With PBEsol, we obtain for K substituting for Sr in brownmillerite Sr2In2O5 in Ima2 (12.5% K) (remark: doubtful: the moment doesn't fit the electron count, so bands are partly filled on this k-mesh) a calculated maximum bandgap in the neighbourhood of the Fermi energy of 1.220 eV and a calculated E_LUMO − E_HOMO of 0.000 eV.
With SCAN0, we obtain for InSbS3Se in P1 a calculated VBM–CBM gap of 3.65 eV.